First-principles data

Al₅Ni₂Ti in I4/mmm, (100) face, 5.9-Å-thick slab by DFT-r2SCAN => average nearest-neighbor distance 2.454 angstrom, slab thickness d between the centres of the outermost atoms 4.136 angstrom, minimum distance between any two atoms 2.313 angstrom
As₃Fe₄PSe₄ in P1 by MACE-MPA-0 (machine-learned potential) => bulk elastic modulus 130 GPa
Cd₃O₂S in Cc, (010) face, 17.0-Å-thick slab by DFT-PBEsol => calculated bandgap energy 0.48 eV
Sc2PAs in R-3m, Sb substituting for P, 1 in 13 by PET-MAD-S 1.6 (machine-learned potential) => ΔE_sub 1.57 eV
T′-lanthanum cuprate, Ir atom occupying a Cu lattice site (Ir_Cu), substitution level 1/5 by DFT-PBEsol => ΔE_sub 0.95 eV
CoAu3Al6 in P3m1 by DFT-PBEsol => atomic volume 16.2 Å3/atom
SrNi2Si2N in I4/mmm by DFT-r2SCAN => N(E) within ~0.4 eV of E_F 0.343 states/eV per atom
Mg2CdZn2O5 in I-4m2, Li substituting for Cd, 1 in 5 by PET-OMat-S+D3(BJ) (machine-learned potential) => ΔE_sub -0.82 eV
glaserite-type Rb₁.₅Na₀.₅RuO₄, neutral Ru vacancy (V_Ru), 42 atoms/cell by DFT-r2SCAN => average nearest-neighbor outward relaxation at the defect site -0.472 angstrom, maximum atomic displacement in the host lattice 0.755 angstrom
Sr2CuSi2O7 in P-421m, K substituting for Sr, 1 in 8 by DFT-r2SCAN => net μ_spin per cell 5 μ_B, largest on-site spin moment 0.813 μ_B
Sc3In3Ga2N8 in Cm by DFT-r2SCAN => calculated widest gap in the density of states around E_F 1.662 eV, calculated gap between the highest occupied and lowest unoccupied levels 1.662 eV
Au₂BaSe₄Si in I222, (001) face, 12.4-Å-thick slab by DFT-r2SCAN => calculated bandgap energy 1.64 eV